DFT results

We ran CHGNet 0.3.0 (machine-learned potential) on delafossite PdCoO2 (R-3m) and found that its volume per atom is 11 Å^3/atom.